Relaxed structures from a DFT study of Cl substituting for Ni at the coincidence interface of Si-terminated NiSi2(111) with Ta-terminated WC-type TaN(0001)

They can include metastable forms and reference structures, such as a clean host or a free molecule. Learned potentials proposed many of the starting structures, and made any amorphous part.

A periodic cell (ClN36Ni34Si70Ta48), relaxed in r2SCAN with the first 45 atoms held:
189
Lattice="9.52 3.2978 0 -7.616 6.5957 0 0 0 26.9676" pbc="T T T"
Si 3.81 4.396 0.139
N -1.902 5.495 21.661
N 4.791 1.666 21.769
N 1.925 2.19 21.811
N -0.964 2.732 21.757
N 6.663 3.867 21.811
N 0.955 4.912 21.769
N -4.764 6.065 21.757
N -7.614 6.595 21.839
N 5.684 6.611 21.769
N 2.842 7.132 21.811
N 0.023 7.69 21.757
N 3.81 4.396 21.869
Ta -2.245 3.911 23.131
Ta -0.358 5.991 23.131
Ta -3.103 6.585 23.131
Ta 6.404 2.234 23.228
Ta 0.64 3.231 23.228
Ta 4.386 7.724 23.228
Ta -1.256 1.156 23.312
Ta -5.983 7.106 23.312
Ta 1.533 8.225 23.312
Ta 3.572 2.708 23.351
Ta 5.392 5.034 23.351
Ta 2.467 5.447 23.351
Si -1.953 3.098 25.421
Si 5.538 3.337 25.393
Si 2.029 3.43 25.393
Si 3.864 6.422 25.393
Si -7.614 6.595 25.382
Si -3.953 6.738 25.421
Si 0.2 6.65 25.421
Ni -1.902 5.495 25.767
Ni 0.037 2.178 26.053
Ni -5.744 5.476 26.053
Ni 0.002 8.833 26.053
Ni 3.757 2.24 26.371
Ni 5.704 5.428 26.371
Ni 1.97 5.52 26.371
Si -3.798 4.416 26.811
Si -0.019 4.393 26.811
Si -1.889 7.677 26.811
Si 1.878 1.098 26.934
Si 7.633 4.372 26.934
Si 1.92 7.719 26.934
Si -1.929 5.49 1.281
Si -0.028 2.192 1.43
Si -5.748 5.497 1.43
Si -0.028 8.79 1.426
Si 3.767 2.211 1.619
Si 1.889 5.487 1.615
Si 5.667 5.48 1.62
Ni -3.838 4.448 2.212
Ni -0.076 4.377 2.222
Ni -1.899 7.651 2.21
Ni 1.834 1.072 2.289
Ni 7.618 4.376 2.287
Ni 1.859 7.725 2.281
Ni 3.77 4.396 2.432
Si -1.966 3.301 3.011
Si 1.837 3.285 3.045
Si 5.695 3.261 3.023
Si -3.834 6.61 3.029
Si -0.035 6.571 3.034
Si 3.774 6.628 3.033
Si 9.479 3.286 3.084
Si 1.817 1.079 4.605
Si -3.877 4.44 4.554
Si -0.099 4.377 4.565
Si 7.557 4.379 4.597
Si -1.948 7.658 4.552
Si 1.82 7.692 4.599
Si 3.732 4.393 4.671
Ni -2.023 3.297 5.33
Ni 5.644 3.255 5.313
Ni 3.744 6.626 5.331
Ni 1.813 3.287 5.353
Ni 9.439 3.269 5.41
Ni -3.872 6.631 5.364
Ni -0.067 6.551 5.378
Si -0.106 2.205 6.07
Si -5.76 5.499 6.137
Si 1.851 5.491 6.135
Si 5.614 5.465 6.095
Si -0.104 8.761 6.128
Si 3.726 2.212 6.169
Si -2.001 5.488 6.164
Si 5.576 3.244 7.643
Si -2.047 3.306 7.671
Si 1.798 3.314 7.682
Si 9.407 3.261 7.701
Si -3.892 6.609 7.716
Si -0.143 6.564 7.73
Si 3.736 6.595 7.66
Ni -0.114 2.203 8.314
Ni 5.569 5.415 8.364
Ni -5.784 5.461 8.431
Ni 1.839 5.496 8.431
Ni -0.183 8.779 8.415
Ni 3.692 2.239 8.512
Ni -2.05 5.471 8.472
Si 1.791 1.069 9.131
Si 7.512 4.416 9.141
Si 1.759 7.718 9.12
Si -0.13 4.42 9.249
Si -3.894 4.331 9.405
Si 3.686 4.421 9.362
Si -2.075 7.617 9.429
Si -0.053 2.163 10.554
Si 5.601 5.488 10.661
Si -0.253 8.89 10.698
Si -5.737 5.417 10.79
Si 1.769 5.581 10.773
Si 3.679 2.297 10.873
Ni 1.676 7.898 11.332
Ni 1.76 1.091 11.37
Ni 7.553 4.455 11.406
Ni 0.068 4.292 11.478
Ni 3.696 4.548 11.777
Ni -2.167 7.814 11.834
Si -0.085 0.092 12.313
Si 1.87 3.207 12.38
Si 5.709 3.453 12.4
Si -4.225 6.602 12.357
Si -1.623 5.541 12.473
Si 3.107 6.774 12.518
Si -1.04 2.815 12.649
Si -0.051 7.309 12.574
Cl -3.753 3.384 12.978
Ta 1.623 0.597 14.439
Ta 3.552 2.769 14.543
Ta 8.245 4.371 14.517
Ta 1.603 8.216 14.453
Ta 0.65 3.299 14.617
Ta -5.086 4.469 14.583
Ta 5.382 4.92 14.597
Ta 2.541 5.415 14.589
Ta -3.095 6.638 14.592
Ta -1.261 8.773 14.592
Ta -2.195 3.894 14.653
Ta -0.247 6.003 14.694
N 1.94 2.205 16.007
N -0.951 2.736 16.041
N 6.663 3.842 16.027
N -4.744 6.083 16.001
N -7.599 6.599 15.955
N 2.88 7.14 15.995
N 0.043 7.696 16.034
N 4.778 1.662 16.054
N 3.828 4.378 16.05
N 0.994 4.935 16.098
N -1.878 5.505 16.085
N 5.712 6.595 16.052
Ta 1.597 0.554 17.433
Ta 1.61 8.251 17.441
Ta -1.256 1.092 17.451
Ta 3.504 2.746 17.474
Ta 0.652 3.288 17.48
Ta -2.213 3.843 17.48
Ta -5.069 4.404 17.458
Ta 5.406 4.944 17.479
Ta 2.562 5.496 17.484
Ta -0.291 6.049 17.493
Ta -3.163 6.603 17.467
Ta -1.249 8.797 17.472
N 4.771 1.66 18.908
N 1.92 2.19 18.911
N -0.94 2.733 18.905
N 6.676 3.852 18.916
N 3.819 4.396 18.932
N 0.978 4.938 18.919
N -1.896 5.498 18.895
N -4.762 6.054 18.894
N -7.603 6.596 18.9
N 5.708 6.592 18.906
N 2.863 7.147 18.91
N 0.024 7.706 18.905
Ta -2.223 3.838 20.321
Ta -0.298 6.044 20.325
Ta -3.171 6.607 20.319
Ta 1.591 0.552 20.364
Ta -1.264 1.093 20.368
Ta 6.362 2.209 20.355
Ta 3.502 2.753 20.386
Ta 0.648 3.282 20.358
Ta 5.393 4.948 20.388
Ta 2.549 5.489 20.389
Ta 4.435 7.698 20.351
Ta 1.599 8.246 20.366

A periodic cell (ClN36Ni34Si70Ta48), relaxed in r2SCAN with the first 45 atoms held:
189
Lattice="9.52 3.2978 0 -7.616 6.5957 0 0 0 26.9676" pbc="T T T"
Si 3.81 4.396 0.139
N -1.902 5.495 21.661
N 4.791 1.666 21.769
N 1.925 2.19 21.811
N -0.964 2.732 21.757
N 6.663 3.867 21.811
N 0.955 4.912 21.769
N -4.764 6.065 21.757
N -7.614 6.595 21.839
N 5.684 6.611 21.769
N 2.842 7.132 21.811
N 0.023 7.69 21.757
N 3.81 4.396 21.869
Ta -2.245 3.911 23.131
Ta -0.358 5.991 23.131
Ta -3.103 6.585 23.131
Ta 6.404 2.234 23.228
Ta 0.64 3.231 23.228
Ta 4.386 7.724 23.228
Ta -1.256 1.156 23.312
Ta -5.983 7.106 23.312
Ta 1.533 8.225 23.312
Ta 3.572 2.708 23.351
Ta 5.392 5.034 23.351
Ta 2.467 5.447 23.351
Si -1.953 3.098 25.421
Si 5.538 3.337 25.393
Si 2.029 3.43 25.393
Si 3.864 6.422 25.393
Si -7.614 6.595 25.382
Si -3.953 6.738 25.421
Si 0.2 6.65 25.421
Ni -1.902 5.495 25.767
Ni 0.037 2.178 26.053
Ni -5.744 5.476 26.053
Ni 0.002 8.833 26.053
Ni 3.757 2.24 26.371
Ni 5.704 5.428 26.371
Ni 1.97 5.52 26.371
Si -3.798 4.416 26.811
Si -0.019 4.393 26.811
Si -1.889 7.677 26.811
Si 1.878 1.098 26.934
Si 7.633 4.372 26.934
Si 1.92 7.719 26.934
Si -1.901 5.496 1.28
Si 0.002 2.194 1.426
Si -5.713 5.499 1.426
Si 0.007 8.795 1.425
Si 3.803 2.215 1.618
Si 1.926 5.494 1.617
Si 5.704 5.48 1.617
Ni -3.797 4.447 2.205
Ni -0.044 4.378 2.208
Ni -1.86 7.664 2.208
Ni 1.872 1.075 2.286
Ni 7.658 4.38 2.284
Ni 1.903 7.736 2.286
Ni 3.811 4.397 2.432
Si -1.921 3.303 3.015
Si 1.875 3.29 3.031
Si 5.741 3.273 3.029
Si -3.789 6.612 3.013
Si 0.011 6.575 3.016
Si 3.822 6.63 3.031
Si -7.612 6.596 3.091
Si -3.8 4.433 4.546
Si -0.026 4.385 4.547
Si -1.871 7.678 4.547
Si 1.899 1.091 4.6
Si 7.636 4.396 4.598
Si 1.905 7.71 4.601
Si 3.813 4.4 4.672
Ni -1.938 3.303 5.337
Ni 1.883 3.298 5.329
Ni 5.734 3.28 5.326
Ni -3.781 6.629 5.334
Ni 0.022 6.563 5.339
Ni 3.823 6.623 5.329
Ni 0.005 0.002 5.423
Si -0.014 2.236 6.106
Si 3.811 2.223 6.128
Si -5.668 5.499 6.107
Si 1.931 5.492 6.135
Si 5.699 5.485 6.133
Si -0.016 8.764 6.107
Si -1.899 5.498 6.152
Si 0.006 0.002 7.704
Si -1.918 3.335 7.679
Si 1.908 3.335 7.665
Si 5.692 3.281 7.662
Si -3.761 6.596 7.677
Si -0.013 6.563 7.68
Si 3.846 6.587 7.666
Ni 3.808 2.235 8.417
Ni 0.005 2.263 8.375
Ni -5.651 5.472 8.38
Ni 1.949 5.49 8.43
Ni 5.693 5.474 8.427
Ni -0.047 8.764 8.379
Ni -1.897 5.498 8.462
Si 1.92 1.09 9.086
Si 7.632 4.415 9.089
Si 1.893 7.7 9.09
Si -3.717 4.363 9.401
Si -0.003 4.493 9.398
Si -1.973 7.642 9.399
Si 3.815 4.4 9.583
Si 0.08 2.264 10.635
Si -5.691 5.407 10.643
Si -0.091 8.834 10.641
Si 3.753 2.199 10.758
Si 5.754 5.443 10.773
Si 1.944 5.569 10.778
Ni 1.854 0.952 11.309
Ni 7.794 4.427 11.31
Ni 1.799 7.846 11.31
Ni -3.936 4.191 11.774
Ni 0.249 4.402 11.771
Ni -2.018 7.913 11.776
Si 0.009 0.01 12.297
Si -1.503 3.036 12.418
Si -1.901 5.498 12.437
Si -4.228 6.393 12.416
Si 0.041 7.069 12.414
Si 1.704 2.742 12.503
Si 6.293 3.424 12.499
Si 3.415 7.024 12.491
Cl 3.804 4.38 12.912
Ta 1.606 0.593 14.449
Ta 8.206 4.39 14.446
Ta 1.62 8.207 14.443
Ta 3.511 2.714 14.633
Ta 0.566 3.328 14.605
Ta -2.286 3.863 14.629
Ta -5.016 4.439 14.595
Ta 5.41 4.975 14.627
Ta 2.503 5.489 14.627
Ta -0.297 5.983 14.629
Ta -3.124 6.642 14.629
Ta -1.26 8.72 14.599
N -7.614 6.595 15.933
N 1.895 2.208 16.009
N -0.981 2.728 16.031
N 6.661 3.833 16.005
N -4.761 6.078 16.029
N 2.871 7.146 16.003
N 0.032 7.679 16.029
N 4.756 1.66 16.086
N 3.809 4.395 16.053
N 0.967 4.945 16.086
N -1.902 5.495 16.084
N 5.705 6.582 16.083
Ta 1.579 0.552 17.437
Ta 8.253 4.386 17.436
Ta 1.596 8.249 17.435
Ta 3.489 2.749 17.49
Ta 0.631 3.289 17.473
Ta -2.223 3.84 17.48
Ta -5.081 4.404 17.47
Ta 5.395 4.941 17.488
Ta 2.544 5.498 17.489
Ta -0.309 6.046 17.481
Ta -3.176 6.599 17.481
Ta -1.258 8.793 17.472
N 4.765 1.661 18.916
N 1.906 2.191 18.915
N -0.949 2.731 18.902
N 6.671 3.85 18.914
N 3.81 4.396 18.934
N 0.964 4.937 18.916
N -1.903 5.495 18.896
N -4.773 6.052 18.901
N -7.614 6.595 18.897
N 5.701 6.59 18.915
N 2.852 7.148 18.913
N 0.015 7.703 18.901
Ta -2.227 3.837 20.322
Ta -0.303 6.044 20.322
Ta -3.176 6.606 20.322
Ta 1.584 0.552 20.365
Ta 6.359 2.209 20.356
Ta 3.497 2.753 20.391
Ta 0.642 3.282 20.356
Ta 8.252 4.391 20.365
Ta 5.39 4.947 20.39
Ta 2.543 5.489 20.39
Ta 4.43 7.697 20.355
Ta 1.594 8.246 20.365

A periodic cell (ClN36Ni34Si70Ta48), relaxed in r2SCAN with the first 45 atoms held:
189
Lattice="9.52 3.2978 0 -7.616 6.5957 0 0 0 26.9676" pbc="T T T"
Si 3.81 4.396 0.139
N -1.902 5.495 21.661
N 4.791 1.666 21.769
N 1.925 2.19 21.811
N -0.964 2.732 21.757
N 6.663 3.867 21.811
N 0.955 4.912 21.769
N -4.764 6.065 21.757
N -7.614 6.595 21.839
N 5.684 6.611 21.769
N 2.842 7.132 21.811
N 0.023 7.69 21.757
N 3.81 4.396 21.869
Ta -2.245 3.911 23.131
Ta -0.358 5.991 23.131
Ta -3.103 6.585 23.131
Ta 6.404 2.234 23.228
Ta 0.64 3.231 23.228
Ta 4.386 7.724 23.228
Ta -1.256 1.156 23.312
Ta -5.983 7.106 23.312
Ta 1.533 8.225 23.312
Ta 3.572 2.708 23.351
Ta 5.392 5.034 23.351
Ta 2.467 5.447 23.351
Si -1.953 3.098 25.421
Si 5.538 3.337 25.393
Si 2.029 3.43 25.393
Si 3.864 6.422 25.393
Si -7.614 6.595 25.382
Si -3.953 6.738 25.421
Si 0.2 6.65 25.421
Ni -1.902 5.495 25.767
Ni 0.037 2.178 26.053
Ni -5.744 5.476 26.053
Ni 0.002 8.833 26.053
Ni 3.757 2.24 26.371
Ni 5.704 5.428 26.371
Ni 1.97 5.52 26.371
Si -3.798 4.416 26.811
Si -0.019 4.393 26.811
Si -1.889 7.677 26.811
Si 1.878 1.098 26.934
Si 7.633 4.372 26.934
Si 1.92 7.719 26.934
Si -1.926 5.484 1.286
Si -0.026 2.174 1.421
Si -5.732 5.49 1.428
Si -0.017 8.782 1.426
Si 3.774 2.207 1.618
Si 1.893 5.476 1.615
Si 5.662 5.467 1.622
Ni -0.076 4.347 2.205
Ni -3.828 4.432 2.228
Ni -1.89 7.654 2.215
Ni 1.845 1.069 2.283
Ni 7.616 4.363 2.275
Ni 1.883 7.721 2.282
Ni 3.762 4.381 2.448
Si -1.96 3.275 3.027
Si 5.698 3.265 3.039
Si -0.018 6.545 2.988
Si -3.828 6.603 3.018
Si 1.832 3.269 3.069
Si 9.487 3.289 3.069
Si 3.786 6.609 3.056
Si -0.098 4.328 4.546
Si -1.926 7.652 4.549
Si 1.835 1.069 4.599
Si -3.864 4.408 4.569
Si 7.56 4.367 4.586
Si 1.857 7.68 4.592
Si 3.727 4.369 4.693
Ni 5.652 3.263 5.348
Ni -0.025 6.502 5.286
Ni -3.843 6.622 5.345
Ni -2.013 3.249 5.359
Ni 1.792 3.252 5.401
Ni 9.451 3.286 5.385
Ni 3.761 6.587 5.379
Si -0.072 8.716 6.024
Si -5.754 5.496 6.079
Si -1.966 5.458 6.096
Si -0.118 2.176 6.176
Si 3.739 2.201 6.167
Si 5.631 5.448 6.191
Si 1.859 5.459 6.162
Si -0.09 6.505 7.611
Si -2.041 3.267 7.713
Si 1.771 3.274 7.728
Si 5.618 3.251 7.684
Si 9.399 3.266 7.683
Si -3.867 6.6 7.684
Si 3.747 6.561 7.716
Ni -0.132 8.651 8.244
Ni -5.771 5.473 8.332
Ni -1.998 5.461 8.37
Ni -0.167 2.148 8.499
Ni 3.718 2.218 8.492
Ni 5.589 5.425 8.54
Ni 1.834 5.458 8.506
Si 1.794 1.073 9.119
Si 1.809 7.698 9.092
Si 7.476 4.247 9.217
Si -0.127 4.467 9.216
Si -3.853 4.413 9.286
Si -2.021 7.564 9.312
Si 3.685 4.398 9.389
Si -0.158 8.749 10.505
Si -5.804 5.627 10.59
Si 3.712 2.273 10.834
Si -0.071 2.805 10.865
Si 1.762 5.594 10.92
Si 5.537 5.612 10.883
Ni 1.828 7.868 11.317
Ni 1.711 1.294 11.353
Ni -4.056 4.553 11.566
Ni -1.965 7.865 11.642
Ni 3.662 4.519 11.807
Si -2.084 3.243 12.067
Cl 8.054 4.108 12.202
Si 1.872 3.281 12.438
Ni 0.141 4.763 12.374
Si -2.06 5.651 12.447
Si -4.317 6.679 12.403
Si 3.574 6.77 12.372
Si 0.072 7.124 12.437
Si -7.209 6.405 12.499
Si 5.31 3.257 12.555
Ta -5.005 4.426 14.548
Ta 2.548 5.464 14.513
Ta 1.622 8.19 14.498
Ta 1.65 0.582 14.55
Ta -1.241 1.09 14.579
Ta 3.493 2.788 14.584
Ta 0.617 3.282 14.64
Ta -2.204 3.84 14.554
Ta 5.387 4.977 14.56
Ta -0.331 6.015 14.649
Ta -3.139 6.658 14.627
Ta -1.266 8.791 14.577
N -3.796 3.296 16.029
N 6.67 3.854 16.018
N 3.822 4.412 16.022
N -4.742 6.071 16.042
N -7.595 6.594 16.003
N 2.894 7.134 15.982
N 0.042 7.695 16.025
N 4.783 1.692 16.054
N 1.924 2.217 16.051
N -0.968 2.722 16.055
N 0.965 4.938 16.052
N -1.898 5.503 16.073
Ta 1.609 8.246 17.447
Ta 1.597 0.554 17.467
Ta -1.259 1.094 17.475
Ta 6.367 2.209 17.467
Ta 3.504 2.761 17.48
Ta 0.645 3.297 17.482
Ta -2.217 3.846 17.461
Ta -5.067 4.401 17.453
Ta 5.405 4.951 17.466
Ta 2.554 5.502 17.459
Ta -0.298 6.051 17.475
Ta -3.161 6.607 17.474
N 4.772 1.666 18.91
N 1.918 2.198 18.921
N -0.945 2.74 18.909
N 6.671 3.855 18.917
N 3.816 4.403 18.924
N 0.974 4.944 18.909
N -1.896 5.498 18.889
N -4.76 6.05 18.903
N -7.605 6.594 18.915
N 5.71 6.594 18.902
N 2.862 7.144 18.906
N 0.022 7.706 18.902
Ta -2.224 3.84 20.318
Ta -0.3 6.045 20.32
Ta -3.171 6.608 20.32
Ta 1.59 0.553 20.372
Ta 6.361 2.211 20.355
Ta 3.502 2.756 20.388
Ta 0.646 3.286 20.358
Ta 8.254 4.393 20.373
Ta 5.392 4.95 20.384
Ta 2.548 5.491 20.383
Ta 4.435 7.697 20.35
Ta 1.598 8.245 20.368

A slab (ClN36Ni34Si70Ta48), relaxed in r2SCAN with the first 45 atoms held:
189
Lattice="9.52 3.2978 0 -7.616 6.5957 0 0 0 37.73" pbc="T T F"
N -1.901 5.497 13.609
N 4.792 1.668 13.718
N -0.963 2.733 13.705
N 0.956 4.913 13.718
N -4.764 6.067 13.705
N 5.685 6.612 13.718
N 0.023 7.691 13.705
N 0.003 0 13.788
N 1.926 2.192 13.76
N 6.664 3.868 13.76
N 3.811 4.398 13.818
N 2.843 7.133 13.76
Ta -2.244 3.912 15.079
Ta -0.357 5.992 15.079
Ta -3.102 6.586 15.079
Ta 6.405 2.235 15.177
Ta 0.641 3.232 15.177
Ta 4.386 7.726 15.177
Ta -1.255 1.158 15.26
Ta 3.573 2.709 15.299
Ta 5.392 5.036 15.299
Ta 2.468 5.448 15.299
Ta -5.982 7.107 15.26
Ta 1.534 8.226 15.26
Si 0.003 0 17.331
Si 5.538 3.339 17.341
Si 2.03 3.431 17.341
Si 3.864 6.423 17.341
Si -1.952 3.1 17.37
Si -3.952 6.74 17.37
Si 0.2 6.652 17.37
Ni -1.901 5.497 17.716
Ni 0.037 2.179 18.001
Ni -5.744 5.477 18.001
Ni 0.003 8.835 18.001
Ni 3.757 2.242 18.319
Ni 5.705 5.429 18.319
Ni 1.97 5.522 18.319
Si -3.797 4.417 18.76
Si -0.018 4.395 18.76
Si -1.888 7.679 18.76
Si 1.878 1.1 18.882
Si 7.633 4.373 18.882
Si 1.921 7.72 18.882
Si 3.811 4.398 19.055
Cl 5.709 6.594 4.662
Ta 1.591 0.553 6.512
Ta -1.247 1.082 6.515
Ta 6.352 2.201 6.51
Ta 3.49 2.752 6.514
Ta 0.639 3.296 6.509
Ta -2.162 3.867 6.489
Ta -5.12 4.437 6.497
Ta 5.385 4.889 6.501
Ta 2.519 5.489 6.516
Ta -0.314 6.049 6.503
Ta -3.167 6.625 6.505
Ta 1.589 8.244 6.512
N -3.808 3.297 7.934
N -0.001 0.005 7.984
N 1.909 2.2 7.984
N -0.942 2.748 7.973
N 6.666 3.844 7.979
N 3.809 4.393 7.982
N 0.964 4.948 7.979
N -1.895 5.501 7.965
N -4.764 6.053 7.974
N 2.853 7.149 7.979
N 0.004 7.699 7.978
N -2.855 8.244 7.979
Ta 1.586 0.552 9.405
Ta -1.27 1.102 9.403
Ta 6.349 2.201 9.4
Ta 3.495 2.749 9.409
Ta 0.641 3.299 9.4
Ta -2.221 3.846 9.375
Ta -5.076 4.397 9.388
Ta 5.396 4.949 9.398
Ta 2.547 5.497 9.407
Ta -0.31 6.047 9.387
Ta -3.172 6.595 9.384
Ta 1.59 8.248 9.405
N 4.764 1.658 10.845
N -0.95 2.743 10.841
N 0.965 4.943 10.845
N -1.902 5.495 10.817
N -4.764 6.047 10.841
N 5.706 6.593 10.837
N 0.008 7.701 10.842
N 0.001 0.002 10.862
N 1.912 2.198 10.858
N 6.665 3.855 10.857
N 3.813 4.399 10.867
N 2.857 7.143 10.857
Ta 1.588 0.554 12.315
Ta 6.357 2.21 12.296
Ta 3.499 2.755 12.328
Ta 0.643 3.287 12.296
Ta -2.226 3.841 12.254
Ta 8.25 4.395 12.315
Ta 5.39 4.95 12.325
Ta 2.544 5.49 12.328
Ta -0.304 6.044 12.257
Ta -3.174 6.606 12.257
Ta 4.433 7.697 12.293
Ta 1.594 8.245 12.315
Si -1.897 5.498 20.215
Si 0.004 2.198 20.357
Si -5.707 5.501 20.357
Si 0.009 8.796 20.356
Si 3.807 2.223 20.545
Si 1.933 5.495 20.546
Si 5.704 5.479 20.545
Ni -3.794 4.44 21.144
Ni -0.033 4.383 21.149
Ni -1.863 7.67 21.149
Ni 1.878 1.082 21.218
Ni 7.656 4.378 21.22
Ni 1.908 7.735 21.22
Ni 3.813 4.398 21.386
Si 0.008 0.002 22.037
Si -1.913 3.301 21.965
Si 1.877 3.289 21.998
Si 5.743 3.276 21.999
Si -3.79 6.609 21.964
Si 0.012 6.581 21.97
Si 3.823 6.632 21.994
Si 1.902 1.09 23.546
Si -3.793 4.425 23.5
Si -0.015 4.391 23.505
Si -1.875 7.685 23.506
Si 3.816 4.402 23.641
Si 7.647 4.394 23.55
Si 1.906 7.716 23.551
Ni -1.914 3.299 24.301
Ni 1.881 3.291 24.33
Ni 5.742 3.286 24.332
Ni -3.789 6.616 24.301
Ni 0.014 6.58 24.314
Ni 3.822 6.634 24.319
Ni -7.599 6.599 24.377
Si -0.016 2.207 25.121
Si 3.812 2.205 25.099
Si -5.683 5.514 25.127
Si -1.905 5.494 25.101
Si 1.918 5.503 25.1
Si 5.714 5.507 25.106
Si 0.015 8.781 25.113
Si -1.904 3.306 26.641
Si -3.798 6.602 26.641
Si 1.899 3.301 26.665
Si 5.727 3.303 26.667
Si -7.6 6.598 26.691
Si 0 6.591 26.654
Si 3.82 6.614 26.654
Ni -0.003 2.206 27.441
Ni 3.813 2.209 27.42
Ni -1.913 5.492 27.434
Ni 1.912 5.503 27.42
Ni 5.717 5.516 27.437
Ni 0.01 8.788 27.431
Ni -5.678 5.501 27.459
Si 1.906 1.108 28.209
Si 0.003 4.411 28.205
Si 3.817 4.402 28.201
Si 7.611 4.397 28.205
Si -1.898 7.691 28.2
Si 1.922 7.705 28.204
Si -3.799 4.399 28.355
Si -0.011 2.203 29.812
Si 3.825 2.189 29.802
Si -5.582 5.445 29.847
Si -2.006 5.426 29.833
Si 1.92 5.515 29.801
Si 5.715 5.624 29.834
Si 0.01 8.792 29.788
Ni 1.916 1.098 30.483
Ni -0.004 4.405 30.478
Ni 3.823 4.411 30.476
Ni 7.588 4.406 30.481
Ni -1.889 7.66 30.475
Ni 1.943 7.723 30.479
Si -0.013 0.027 31.188
Si -1.944 3.331 31.214
Si 1.913 3.307 31.204
Si 5.709 3.267 31.184
Si -3.801 6.546 31.218
Si 0.043 6.609 31.188
Si 3.874 6.628 31.21
